Relaxed structures from a DFT study of P on Se's site in MgZnSe2 (P-4m2)

They can include metastable forms and reference structures, such as a clean host or a free molecule. Learned potentials proposed many of the starting structures, and made any amorphous part.

A periodic cell (Mg12PSe23Zn12, charge -1), relaxed in r2SCAN+rVV10 with forces of up to 0.13 eV/Å left:
48
Lattice="-4.0806 -8.1612 -5.8158 4.0806 -8.1612 5.8158 -8.1612 4.0806 5.8158" pbc="T T T"
Zn -5.952 -6.124 -3.029
Zn -2.211 -6.123 -3.03
Zn -2.055 -10.184 -2.899
Se -2.034 -12.23 -1.531
Se -6.131 -8.151 -1.524
Se -2.033 -8.144 -1.529
Se -6.134 -4.094 -1.531
Se -2.036 -4.096 -1.537
Mg -0.001 -12.309 0.049
Mg -8.157 -8.157 -0.002
Mg -4.079 -8.173 -0.026
Mg -0.007 -8.162 -0.011
Mg -8.167 -4.057 -0.007
Mg -4.082 -4.068 -0.033
Mg -0.014 -4.071 -0.007
Mg -0.006 -16.244 0.052
P -0.002 -14.281 1.472
Se -4.076 -10.205 1.519
Se -0.001 -10.193 1.51
Se -8.167 -6.111 1.517
Se -4.079 -6.118 1.503
Se 0.002 -6.121 1.515
Se -8.178 -2.041 1.543
Se -4.074 -2.042 1.523
Se -0.002 -2.05 1.509
Zn -6.112 -10.211 2.919
Zn -2.025 -10.221 2.911
Zn 2.023 -10.216 2.913
Zn -6.118 -6.123 2.895
Zn -2.042 -6.123 2.9
Zn 2.038 -6.122 2.925
Zn -6.129 -2.039 2.889
Zn -2.026 -2.025 2.916
Se -6.136 -12.258 4.288
Se -6.127 -8.154 4.28
Se -2.042 -8.161 4.291
Se 2.045 -8.172 4.286
Se -6.115 -4.08 4.288
Se -2.036 -4.083 4.295
Se -6.123 -0.005 4.292
Mg -4.092 -8.185 5.815
Mg 0.01 -8.151 5.818
Mg -4.078 -4.087 5.82
Mg 0.016 -4.103 5.823
Se -4.086 -6.134 7.334
Se -4.081 -2.041 7.341
Se 0.016 -6.129 7.355
Zn -2.029 -6.125 8.71

A periodic cell (Mg12PSe23Zn12, charge +1), relaxed in r2SCAN+rVV10:
48
Lattice="-4.0806 -8.1612 -5.8158 4.0806 -8.1612 5.8158 -8.1612 4.0806 5.8158" pbc="T T T"
Se -4.104 -9.192 -4.062
P -4.094 -6.774 -4.08
Zn -2.093 -6.254 -2.946
Zn -6.058 -6.213 -2.863
Zn -1.999 -9.975 -2.739
Se -2.083 -12.202 -1.594
Se -2.149 -4.116 -1.634
Se -6.1 -4.121 -1.539
Se -6.243 -8.087 -1.292
Se -1.956 -8.065 -1.28
Mg -8.124 -4.088 0.011
Mg -4.099 -4.088 0.029
Mg 0.105 -8.271 0.149
Mg -4.103 -8.12 0.081
Mg -8.29 -8.128 0.159
Se -0.01 -10.436 1.493
Se -4.024 -10.208 1.5
Se -0.039 -6.097 1.522
Se -4.052 -2.02 1.52
Se -8.225 -6.062 1.616
Se -4.143 -6.088 1.598
Se -8.156 -2.057 1.552
Zn -6.049 -10.205 2.836
Zn -2.025 -10.237 2.922
Zn -2.092 -6.077 2.919
Zn -6.09 -2.062 2.894
Zn -6.174 -6.125 2.986
Zn -2.13 -1.813 3.021
Se 1.914 -8.192 4.103
Se -5.984 -12.272 4.166
Se -2.038 -8.158 4.247
Se -1.972 -3.977 4.209
Se -6.136 -8.234 4.305
Se -6.106 -4.068 4.336
Se -6.089 0.029 4.251
Mg -8.218 -0.425 5.422
Mg -8.213 -8.365 5.738
Mg -4.06 -8.212 5.795
Mg -0.009 -8.167 5.784
Mg -4.003 -4.056 5.759
Mg 0.004 -4.087 5.811
Se -4.031 -6.129 7.263
Se 0.088 -6.144 7.301
Se -4.073 -2.072 7.362
Zn -6.083 -6.183 8.592
Zn -1.978 -6.14 8.602
Zn -6.144 -1.995 8.655
Mg -4.087 -3.904 11.106

A periodic cell (Mg12PSe23Zn12, charge +3), relaxed in r2SCAN+rVV10:
48
Lattice="-4.0806 -8.1612 -5.8158 4.0806 -8.1612 5.8158 -8.1612 4.0806 5.8158" pbc="T T T"
Zn -5.997 -5.817 -2.628
Se -6.065 -7.996 -1.551
Se -1.988 -4.079 -1.517
Se -1.993 -8.175 -1.397
Se -6.104 -3.852 -1.396
Se -1.946 -12.98 -0.95
Mg -8.117 -8.136 -0.001
Mg -8.167 -4.115 0.049
Mg -4.116 -8.158 0.062
Mg -4.011 -4.07 0.056
P -1.773 -14.375 0.909
Se -4.089 -10.252 1.506
Se -0.009 -10.255 1.505
Se -4.026 -6.104 1.517
Se -8.072 -2.048 1.527
Se -3.987 -2.032 1.541
Se -8.067 -6.144 1.595
Se 0.052 -6.043 1.561
Se 0.027 -1.947 1.562
Zn -10.129 -5.586 2.582
Zn -2.069 -10.129 2.846
Zn -6.11 -10.212 2.885
Zn -2.008 -6.041 2.89
Zn -6.009 -2.029 2.885
Zn -5.972 -6.032 2.955
Zn -2.01 -1.912 2.952
Zn -9.59 -2.056 3.328
Se 1.973 -8.476 4.037
Se -5.944 -8.158 4.223
Se -2.03 -8.114 4.174
Se -2.01 -3.993 4.241
Se -6.092 -4.025 4.317
Se -6.078 0.01 4.306
Se -6.22 -12.129 4.449
Mg -7.985 -7.753 5.485
Mg -0.006 -8.369 5.611
Mg 3.773 -8.211 5.725
Mg -3.947 -8.185 5.797
Mg -4.026 -4.016 5.785
Mg -0.166 -4.14 5.904
Mg -8.051 -4.046 5.931
Mg -8.089 0.061 5.864
Se 0.027 -6.356 7.226
Se -3.933 -6.115 7.251
Se -4.055 -2.011 7.352
Zn -6.027 -6.344 8.479
Zn -6.081 -2.326 8.645
Zn -2.372 -6.045 9.073

A periodic cell (Mg12PSe23Zn12, atomic moments summing to 0.5 μB), relaxed in r2SCAN+rVV10 with forces of up to 0.12 eV/Å left:
48
Lattice="-4.0806 -8.1612 -5.8158 4.0806 -8.1612 5.8158 -8.1612 4.0806 5.8158" pbc="T T T"
Zn -6.034 -6.12 -2.952
Zn -2.129 -6.113 -2.952
Se -2.065 -12.241 -1.554
Se -6.135 -8.156 -1.521
Se -2.025 -8.155 -1.513
Se -6.139 -4.087 -1.517
Se -2.029 -4.08 -1.512
Mg -4.082 -8.163 -0.017
Mg -8.168 -4.067 0.013
Mg -4.086 -4.076 -0.012
Mg 0.004 -4.041 0.006
Se 0.001 -10.302 1.508
Se -4.069 -10.204 1.505
Se -8.162 -6.119 1.524
Se -4.084 -6.122 1.511
Se -0.01 -6.121 1.501
Se -8.176 -2.04 1.548
Se -4.086 -2.042 1.522
Se -0.001 -1.942 1.512
P -0.001 -14.289 1.621
Zn -6.104 -10.205 2.888
Zn -2.039 -10.222 2.907
Zn -10.2 -6.094 2.904
Zn -6.118 -6.118 2.9
Zn -2.047 -6.123 2.895
Zn -6.13 -2.043 2.905
Zn -2.045 -2.024 2.905
Se -6.11 -12.238 4.274
Se -6.1 -8.169 4.276
Se -2.035 -8.168 4.277
Se 2.01 -8.164 4.26
Se -6.116 -4.087 4.295
Se -2.032 -4.077 4.276
Se -6.125 0.001 4.295
Mg -8.172 -12.132 5.745
Mg -8.164 -8.274 5.746
Mg -4.07 -8.18 5.822
Mg -0.007 -8.154 5.826
Mg -8.153 -4.121 5.82
Mg -4.071 -4.08 5.809
Mg -0.003 -4.098 5.821
Mg -4.086 0.003 5.816
Se -4.076 -6.124 7.329
Se -4.078 -2.041 7.335
Se 0.013 -6.124 7.355
Zn -6.115 -6.145 8.715
Zn -2.034 -6.13 8.714
Zn -6.132 -2.041 8.698

A periodic cell (Mg12PSe23Zn12, charge +2, atomic moments summing to 0.5 μB), relaxed in r2SCAN+rVV10:
48
Lattice="-4.0806 -8.1612 -5.8158 4.0806 -8.1612 5.8158 -8.1612 4.0806 5.8158" pbc="T T T"
Zn -6.337 -5.965 -3.028
Se -6.12 -8.004 -1.605
Se -6.108 -4.038 -1.569
Se -2.022 -4.108 -1.481
Se -1.995 -8.156 -1.428
Se -1.919 -12.974 -0.896
Mg -4.151 -8.086 -0.009
Mg -8.11 -4.133 -0.036
Mg -4.105 -4.076 0.003
Mg 0.028 -4.025 0.094
P -0.931 -14.143 0.822
Se -4.076 -10.148 1.477
Se -8.077 -6.153 1.542
Se -4.024 -6.084 1.529
Se -8.074 -2.071 1.481
Se -4.039 -2.046 1.53
Se -0.042 -10.183 1.563
Se 0.068 -6.058 1.617
Se 0.013 -1.913 1.553
Zn -10.126 -5.608 2.567
Zn -6.095 -10.233 2.865
Zn -2.11 -10.151 2.92
Zn -6.01 -6.061 2.933
Zn -2.011 -6.074 2.936
Zn -6.038 -2.042 2.917
Zn -2.053 -1.934 2.955
Zn -9.615 -2.042 3.263
Se -5.972 -8.169 4.207
Se -6.08 -12.236 4.282
Se 1.973 -8.39 4.265
Se -2.022 -8.126 4.26
Se -6.098 -4.061 4.315
Se -1.987 -4.005 4.268
Se -6.163 -0.038 4.337
Mg -7.874 -7.87 5.71
Mg -0.041 -8.184 5.824
Mg -4.001 -8.144 5.815
Mg -4.029 -4.073 5.802
Mg -4.073 -0.011 5.772
Mg -8.062 -4.029 5.921
Mg -0.142 -4.116 5.979
Se -4.135 -6.123 7.321
Se -4.059 -2.038 7.346
Se -0.277 -6.191 7.385
Zn -6.137 -6.255 8.657
Zn -6.042 -2.325 8.708
Zn -2.212 -6.169 8.818
Mg -4.093 -4.087 11.458

A periodic cell (Mg12PSe23Zn12, charge +3), relaxed in r2SCAN+rVV10 with forces of up to 0.11 eV/Å left:
48
Lattice="-4.0806 -8.1612 -5.8158 4.0806 -8.1612 5.8158 -8.1612 4.0806 5.8158" pbc="T T T"
P -3.521 -7.309 -3.224
Zn -2.066 -5.568 -2.854
Zn -6.756 -5.766 -2.715
Se -5.551 -7.836 -2.207
Se -2.185 -8.465 -1.721
Se -2.059 -12.43 -1.47
Se -6.232 -3.874 -1.455
Se -2.116 -3.79 -1.395
Mg -4.127 -8.124 0.025
Mg -8.27 -4.029 0.1
Mg -4.183 -4.018 0.057
Se -4.175 -10.156 1.492
Se -8.102 -6.158 1.503
Se -0.011 -6.205 1.531
Se -4.055 -6.091 1.484
Se 0.065 -2.374 1.455
Se -4.146 -1.969 1.548
Se -0.094 -10.197 1.562
Se -8.279 -1.994 1.638
Zn -2.014 -2.175 2.668
Zn -10.17 -6.498 2.801
Zn -6.167 -10.221 2.92
Zn -2.18 -10.038 2.887
Zn 1.991 -10.002 2.915
Zn -6.05 -6.179 2.885
Zn -2.044 -6.068 2.915
Zn -6.154 -2.08 2.929
Se -6.188 -4.134 4.24
Se -2.091 -4.002 4.244
Se -6.095 0.013 4.19
Se -6.153 -12.221 4.329
Se -6.054 -8.197 4.282
Se -2.067 -8.078 4.303
Se 2.1 -8.115 4.456
Mg -8.131 -7.792 5.542
Mg -4.134 -4.112 5.742
Mg -8.14 -0.213 5.686
Mg -0.035 -8.129 5.813
Mg -8.154 -4.088 5.809
Mg -0.078 -3.991 5.762
Mg -4.06 -8.149 5.869
Mg -8.066 3.827 5.934
Mg -4.451 -0.071 6.043
Se -4.2 -6.087 7.335
Se -0.22 -6.031 7.268
Se -4.092 -2.136 7.343
Zn -2.215 -6.037 8.718
Zn -6.116 -2.177 8.716

A periodic cell (Mg12PSe23Zn12, charge +1), relaxed in r2SCAN+rVV10 with forces of up to 0.12 eV/Å left:
48
Lattice="-4.0806 -8.1612 -5.8158 4.0806 -8.1612 5.8158 -8.1612 4.0806 5.8158" pbc="T T T"
Zn -6.101 -5.937 -2.869
Zn -2.153 -5.914 -2.884
Se -2.187 -12.245 -1.698
Se -6.094 -8.061 -1.565
Se -2.15 -8.085 -1.623
Se -6.273 -4.073 -1.288
Se -1.962 -4.062 -1.282
Mg -8.123 -8.107 -0.049
Mg -4.101 -8.136 0.003
Mg -8.33 -4.003 0.15
Mg -4.116 -4.015 0.063
Se -4.005 -10.218 1.465
Se -8.184 -6.113 1.535
Se -4.075 -6.099 1.504
Se -0.029 -6.142 1.505
Se -0.045 -1.823 1.52
Se -8.224 -1.951 1.62
Se -4.108 -1.967 1.553
Se -0.001 -11.139 1.731
P -0.051 -13.545 1.766
Zn -6.052 -10.189 2.806
Zn -6.116 -6.092 2.841
Zn -10.229 -6.059 2.852
Zn -2.077 -6.127 2.907
Zn -6.135 -1.975 2.921
Zn -2.079 -1.967 2.931
Zn -2.103 -10.356 3.014
Se -5.991 -8.151 4.172
Se -2.001 -8.208 4.229
Se 1.949 -8.185 4.192
Se -6.16 -12.162 4.281
Se -6.076 -4.074 4.256
Se -2.049 -4.06 4.252
Se -6.126 0.051 4.325
Mg -8.181 -8.389 5.299
Mg -8.208 -3.72 5.462
Mg -4.03 -8.168 5.806
Mg -0.024 -8.108 5.834
Mg -4.06 -4.075 5.818
Mg -0.027 -4.108 5.796
Mg -8.057 0.11 5.963
Se -4.092 -6.121 7.335
Se -4.043 -2.005 7.285
Se -0.001 -6.084 7.379
Zn -6.107 -2.081 8.606
Zn -2.057 -6.089 8.735
Zn -6.054 -6.288 8.799
Mg -4.17 -3.992 11.489

A periodic cell (Mg12PSe23Zn12, charge +1), relaxed in r2SCAN+rVV10:
48
Lattice="-4.0806 -8.1612 -5.8158 4.0806 -8.1612 5.8158 -8.1612 4.0806 5.8158" pbc="T T T"
Zn -1.995 -10.207 -2.844
Zn -6.567 -6.099 -2.588
Zn -2.399 -6.118 -2.446
Se -1.944 -12.25 -1.463
Se -6.111 -8.166 -1.501
Se -6.134 -4.033 -1.485
Se -2.016 -8.226 -1.371
Se -2.023 -4.003 -1.374
Mg -8.318 -4.068 -0.117
Mg -4.032 -12.208 -0.036
Mg -8.178 -8.131 0.047
Mg -12.072 -4.1 0.005
Mg -4.083 -8.168 0.078
Mg 0.03 -8.15 0.114
Mg -4.095 -4.07 0.059
Mg 0.025 -4.094 0.114
Se -8.945 -2.019 1.255
Se -4.083 -10.225 1.532
Se -4.031 -6.098 1.532
Se -8.2 -6.038 1.476
Se -4.063 -2.015 1.548
Se 0.026 -10.219 1.581
Se 0.038 -6.123 1.625
Se 0.054 -2.025 1.59
Zn -6.165 -10.219 2.837
Zn -6.127 -6.062 2.768
Zn -2.046 -10.171 2.872
Zn -1.992 -2.064 2.907
Zn 2.049 -10.193 2.954
Zn -2.019 -6.124 2.961
Zn -5.712 -2.032 3.26
Se -6.148 -12.343 4.068
Se -6.166 -8.094 4.061
Se -2.046 -8.188 4.321
Se -6.157 -4.108 4.291
Se -2.038 -4.072 4.317
Se -6.148 0.045 4.296
Se 2.138 -8.165 4.352
Mg -4.219 -8.15 5.646
Mg 0.045 -8.19 5.765
Mg -7.996 -8.146 5.822
Mg -4.09 -4.133 5.827
P -7.257 -10.202 7.055
Se -4.153 -6.209 7.28
Se 0.021 -6.139 7.259
Se -4.126 -2.057 7.289
Zn -2.085 -6.189 8.547
Zn -6.068 -2.043 8.797

A periodic cell (Mg12PSe23Zn12, charge +3), relaxed in r2SCAN+rVV10:
48
Lattice="-4.0806 -8.1612 -5.8158 4.0806 -8.1612 5.8158 -8.1612 4.0806 5.8158" pbc="T T T"
Zn -5.99 -5.818 -2.624
Se -6.067 -7.997 -1.541
Se -1.986 -4.082 -1.517
Se -1.98 -8.185 -1.377
Se -6.116 -3.854 -1.391
Se -1.951 -12.976 -0.948
Mg -8.116 -8.144 0.009
Mg -4.015 -4.065 0.044
Mg -4.115 -8.169 0.065
Mg -8.172 -4.127 0.066
P -1.748 -14.356 0.917
Se -4.091 -10.265 1.504
Se -0.008 -10.274 1.491
Se -4.012 -6.101 1.5
Se -8.075 -2.058 1.536
Se -3.998 -2.038 1.544
Se -8.07 -6.158 1.621
Se 0.057 -6.017 1.583
Se 0.017 -1.931 1.561
Zn -10.142 -5.575 2.58
Zn -2.069 -10.136 2.838
Zn -6.109 -10.216 2.889
Zn -5.939 -6.039 2.949
Zn -2.012 -6.041 2.9
Zn -6.015 -2.039 2.894
Zn -2.022 -1.908 2.956
Zn -9.595 -2.063 3.334
Se 1.971 -8.49 4.036
Se -5.94 -8.16 4.219
Se -2.039 -8.123 4.173
Se -2.021 -3.991 4.244
Se -6.102 -4.04 4.328
Se -6.074 0.005 4.31
Se -6.214 -12.138 4.448
Mg -8.03 -7.6 5.323
Mg -0.012 -8.379 5.608
Mg 3.776 -8.192 5.719
Mg -3.956 -8.195 5.804
Mg -4.032 -4.023 5.791
Mg -0.175 -4.154 5.903
Mg -8.089 0.073 5.864
Mg -8.043 -4.025 5.975
Se 0.048 -6.37 7.222
Se -3.921 -6.122 7.253
Se -4.053 -2.02 7.36
Zn -6.021 -6.358 8.464
Zn -6.073 -2.329 8.66
Zn -2.344 -6.051 9.063

A periodic cell (Mg12PSe23Zn12, charge +2, atomic moments summing to 0.5 μB), relaxed in r2SCAN+rVV10:
48
Lattice="-4.0806 -8.1612 -5.8158 4.0806 -8.1612 5.8158 -8.1612 4.0806 5.8158" pbc="T T T"
Se -4.118 -9.31 -3.956
P -4.094 -7.011 -3.847
Zn -6.179 -6.26 -2.889
Se -2.158 -4.152 -1.697
Se -2.132 -12.193 -1.625
Se -6.081 -4.159 -1.599
Se -6.251 -8.125 -1.295
Se -1.935 -8.095 -1.282
Mg -4.095 -12.229 0.01
Mg -8.075 -4.098 -0.015
Mg -4.089 -4.096 -0.018
Mg -4.098 -8.132 0.079
Mg -8.312 -8.118 0.159
Se -0.019 -10.299 1.55
Se -4.057 -10.205 1.512
Se -8.127 -2.062 1.512
Se -4.067 -2.041 1.494
Se -8.178 -6.054 1.604
Se -4.102 -6.08 1.552
Se -0.022 -6.037 1.561
Zn -6.086 -10.185 2.843
Zn -10.155 -2.221 2.843
Zn -2.078 -10.232 2.931
Zn -6.102 -6.081 2.943
Zn -2.092 -6.1 2.919
Zn -6.083 -2.055 2.888
Zn -10.091 -5.927 3.06
Zn -2.241 -1.9 3.075
Se -5.98 -12.238 4.199
Se 1.937 -8.18 4.159
Se -1.997 -4.023 4.236
Se -6.098 0.037 4.245
Se -6.076 -8.184 4.27
Se -2.05 -8.166 4.252
Se -6.111 -4.05 4.327
Mg -8.232 -0.487 5.375
Mg -8.194 -7.851 5.498
Mg -4.05 -8.171 5.82
Mg -0.033 -8.177 5.783
Mg -4.027 -4.057 5.769
Mg -8.029 -4.09 5.997
Se -4.04 -6.103 7.292
Se 0.036 -6.144 7.285
Se -4.069 -2.062 7.352
Zn -6.077 -6.166 8.615
Zn -1.999 -6.113 8.632
Zn -6.103 -2.016 8.655
Mg -4.067 -4.156 11.144

A periodic cell (Mg24PSe47Zn24, charge -1), relaxed in r2SCAN+rVV10:
96
Lattice="0 8.1612 11.6317 8.1612 -12.2419 0 8.1612 12.2419 0" pbc="T T T"
Mg 4.078 -4.08 0.005
Mg 8.159 -4.08 0.004
Mg 12.24 -4.08 0.004
Mg 4.055 0.027 0.013
Mg 8.158 0.011 0.005
Mg 12.26 0.027 0.013
Mg 4.057 4.055 0.01
Mg 8.16 4.071 0.002
Mg 12.264 4.053 0.012
Mg 8.159 8.168 0.001
Mg 8.157 -12.169 0.06
Mg 8.158 -8.232 0.063
P 8.161 -10.201 1.487
Se 8.16 -6.103 1.518
Se 4.073 -2.036 1.527
Se 8.161 -2.031 1.527
Se 12.248 -2.037 1.527
Se 4.065 2.042 1.548
Se 8.16 2.042 1.539
Se 4.072 6.118 1.524
Se 8.161 6.116 1.523
Se 12.25 6.117 1.526
Se 8.16 10.189 1.519
Se 12.256 2.041 1.552
Zn 1.866 2.046 2.792
Zn 14.456 2.045 2.793
Zn 6.137 -6.142 2.918
Zn 10.185 -6.141 2.917
Zn 6.114 -2.035 2.908
Zn 10.207 -2.036 2.909
Zn 6.101 2.038 2.896
Zn 10.22 2.038 2.898
Zn 6.114 6.116 2.904
Zn 10.207 6.117 2.905
Zn 6.136 10.223 2.92
Zn 10.184 10.224 2.918
Se 6.119 -4.077 4.287
Se 10.2 -4.078 4.287
Se 2.048 0.015 4.288
Se 6.125 0.003 4.298
Se 10.196 0.002 4.299
Se 14.273 0.014 4.289
Se 2.047 4.072 4.289
Se 6.122 4.078 4.292
Se 10.197 4.078 4.292
Se 14.272 4.07 4.288
Se 6.117 8.156 4.287
Se 10.203 8.158 4.287
Mg 8.158 -8.162 5.78
Mg 8.158 -4.087 5.818
Mg 4.064 0.001 5.806
Mg 8.159 -0.004 5.826
Mg 12.256 0 5.807
Mg 4.063 4.08 5.798
Mg 8.159 4.089 5.813
Mg 12.256 4.081 5.799
Mg 4.077 8.164 5.816
Mg 8.159 8.174 5.811
Mg 12.242 8.166 5.816
Mg 8.16 12.239 5.783
Se 8.161 -6.135 7.337
Se 8.16 -2.047 7.349
Se 4.082 2.045 7.336
Se 12.239 2.045 7.335
Se 8.161 2.051 7.339
Se 4.084 6.116 7.335
Se 8.16 6.13 7.343
Se 12.235 6.118 7.335
Se 4.072 10.203 7.347
Se 8.161 10.208 7.35
Se 12.25 10.205 7.347
Se 8.162 14.28 7.332
Zn 6.117 2.035 8.724
Zn 10.204 2.033 8.724
Zn 2.04 6.125 8.721
Zn 6.116 6.127 8.725
Zn 10.204 6.128 8.725
Zn 14.282 6.125 8.719
Zn 6.115 10.202 8.726
Zn 10.207 10.202 8.726
Zn 6.122 14.278 8.715
Zn 10.2 14.277 8.717
Zn 6.123 -2.044 8.752
Zn 10.198 -2.043 8.752
Se 6.13 0.014 10.104
Se 10.188 0.013 10.106
Se 2.041 4.076 10.101
Se 6.12 4.085 10.102
Se 10.199 4.084 10.101
Se 14.279 4.077 10.1
Se 2.03 8.144 10.105
Se 14.286 8.143 10.104
Se 6.112 8.162 10.115
Se 10.204 8.162 10.115
Se 6.114 12.244 10.111
Se 10.209 12.243 10.113

A periodic cell (Mg24PSe47Zn24, charge +1), relaxed in r2SCAN+rVV10:
96
Lattice="0 8.1612 11.6317 8.1612 -12.2419 0 8.1612 12.2419 0" pbc="T T T"
Mg 8.145 -8.4 0.024
Mg 4.093 0.039 0.021
Mg 8.152 -0.034 0.012
Mg 12.212 0.041 0.02
Mg 4.064 4.075 0.027
Mg 8.152 4.082 0.026
Mg 12.239 4.077 0.034
Mg 8.145 -4.171 0.064
Mg 4.096 -4.037 0.057
Mg 12.207 -4.035 0.062
Se 8.153 -6.314 1.52
Se 8.147 -2.084 1.54
Se 8.158 2.033 1.52
Se 4.055 6.135 1.527
Se 12.249 6.137 1.533
Se 8.159 6.19 1.529
Se 4.059 -1.981 1.562
Se 12.241 -1.978 1.56
Se 12.268 2.047 1.562
Se 4.049 2.051 1.565
P 8.157 -10.801 1.756
Se 8.158 11.247 1.755
Zn 6.121 -6.156 2.929
Zn 10.187 -6.153 2.925
Zn 6.119 -2.026 2.932
Zn 10.175 -2.02 2.93
Zn 1.982 1.965 2.937
Zn 14.337 1.956 2.936
Zn 6.115 2.067 2.897
Zn 10.2 2.066 2.893
Zn 6.088 6.176 2.897
Zn 10.223 6.178 2.915
Zn 6.02 10.449 3.034
Zn 10.286 10.449 3.042
Se 6.169 8.278 4.202
Se 10.139 8.28 4.213
Se 6.103 -4.093 4.278
Se 10.192 -4.088 4.271
Se 6.133 0.027 4.294
Se 10.172 0.03 4.294
Se 2.027 4.04 4.28
Se 14.282 4.034 4.279
Se 6.133 4.122 4.267
Se 10.176 4.118 4.269
Se 2.113 0.099 4.534
Se 14.194 0.094 4.531
Mg 4.111 8.193 5.746
Mg 8.148 -4.063 5.794
Mg 8.152 0.03 5.833
Mg 12.218 4.045 5.786
Mg 4.089 4.061 5.786
Mg 8.155 4.092 5.828
Mg 16.314 4.065 5.806
Mg 8.15 8.204 5.819
Mg 12.188 8.186 5.763
Mg 4.193 0.046 5.928
Mg 12.112 0.051 5.929
Mg 8.151 12.275 5.942
Se 8.152 -6.117 7.305
Se 8.153 -2.03 7.336
Se 4.125 6.135 7.27
Se 8.158 6.146 7.333
Se 12.177 6.119 7.268
Se 4.106 10.197 7.327
Se 12.202 10.195 7.333
Se 4.124 2.091 7.417
Se 8.152 2.058 7.383
Se 12.179 2.087 7.427
Se 8.152 10.2 7.392
Se 8.152 14.336 7.428
Zn 2.071 6.128 8.601
Zn 14.226 6.122 8.599
Zn 6.075 -2.025 8.663
Zn 10.233 -2.018 8.658
Zn 6.124 6.129 8.719
Zn 10.187 6.122 8.73
Zn 6.148 2.061 8.806
Zn 10.149 2.061 8.816
Zn 6.111 10.205 8.758
Zn 10.189 10.205 8.759
Zn 6.081 14.291 8.754
Zn 10.227 14.283 8.752
Se 14.144 8.149 9.983
Se 2.161 8.16 9.983
Se 6.123 -0.049 10.142
Se 10.172 -0.049 10.144
Se 2.101 4.151 10.091
Se 14.204 4.154 10.097
Se 6.117 8.159 10.118
Se 10.19 8.156 10.119
Se 6.105 12.257 10.136
Se 10.202 12.255 10.137
Se 6.126 4.11 10.156
Se 10.176 4.107 10.164
Mg 8.152 -3.867 11.129
Mg 8.162 16.092 11.365

A periodic cell (Mg24PSe47Zn24, charge +3), relaxed in r2SCAN+rVV10:
96
Lattice="0 8.1612 11.6317 8.1612 -12.2419 0 8.1612 12.2419 0" pbc="T T T"
Mg 4.035 -4.13 0.017
Mg 8.196 -4.032 0.04
Mg 4.157 4.078 0.001
Mg 8.127 8.17 0.007
Mg 12.122 4.004 0.097
P 14.607 1.89 0.898
Se 12.326 1.751 1.371
Se 4.087 -2.088 1.526
Se 12.23 -2.127 1.529
Se 4.162 1.991 1.465
Se 8.192 2.028 1.468
Se 4.111 6.082 1.534
Se 8.146 6.121 1.523
Se 12.238 6.06 1.535
Se 8.152 10.231 1.533
Se 8.163 -6.06 1.617
Se 8.144 -2.026 1.558
Zn 10.275 -6.096 2.91
Zn 6.07 -6.037 2.936
Zn 10.194 -2.116 2.89
Zn 6.102 -2.035 2.926
Zn 6.181 2.05 2.896
Zn 6.138 6.13 2.934
Zn 10.169 6.137 2.881
Zn 10.217 10.143 2.877
Zn 6.113 10.193 2.884
Zn 2.607 1.987 3.241
Zn 9.864 1.956 3.173
Zn 14.422 2.266 3.189
Se 14.331 0.069 4.224
Se 2.01 4.052 4.249
Se 10.201 -4.109 4.315
Se 6.092 -4.047 4.324
Se 2.056 -0.059 4.304
Se 10.217 -0.091 4.329
Se 6.127 0.018 4.279
Se 6.102 4.064 4.294
Se 10.199 4.052 4.25
Se 10.18 8.138 4.285
Se 6.103 8.177 4.29
Se 14.293 4.238 4.423
Mg 8.15 -4.124 5.811
Mg 4.126 -0.053 5.835
Mg 8.134 -0.074 5.823
Mg 12.294 -0.031 5.805
Mg 8.159 4.048 5.792
Mg 12.18 3.997 5.826
Mg 4.049 4.114 5.817
Mg 4.082 8.127 5.83
Mg 8.135 8.119 5.807
Mg 12.202 8.138 5.829
Mg 8.16 12.215 5.829
Mg 8.213 16.269 5.886
Se 8.177 -6.163 7.322
Se 4.059 2.025 7.334
Se 12.282 1.982 7.334
Se 12.125 6.041 7.264
Se 8.085 6.063 7.318
Se 4.067 10.174 7.328
Se 8.137 10.167 7.315
Se 8.139 -2.084 7.364
Se 8.202 1.982 7.351
Se 4.021 6.108 7.385
Se 12.234 10.185 7.38
Se 8.186 14.225 7.36
Zn 6.131 2.531 8.386
Zn 14.215 5.821 8.511
Zn 6.111 -2.405 8.649
Zn 10.199 -2.125 8.696
Zn 10.287 2.044 8.725
Zn 6.079 6.14 8.726
Zn 10.122 6.06 8.677
Zn 6.104 10.146 8.699
Zn 10.153 10.166 8.703
Zn 6.148 14.178 8.743
Zn 1.985 6.135 8.779
Zn 10.185 14.298 8.769
Se 14.109 7.798 9.895
Se 10.066 8.106 10.028
Se 10.315 -0.044 10.055
Se 10.195 4.05 10.109
Se 6.045 8.14 10.108
Se 6.166 12.156 10.101
Se 10.238 12.215 10.084
Se 6.115 16.205 10.084
Se 10.178 16.32 10.13
Se 6.123 4.091 10.167
Se 1.888 8.183 10.19
Se 6.28 -0.753 10.699
Mg 8.349 0.478 11.425
Mg 12.112 7.872 11.436
Mg 16.012 8.007 11.49
Mg 12.253 4.012 11.616
Mg 3.997 8.077 11.611
Mg 8.09 8.117 11.61
Mg 8.195 12.27 11.61
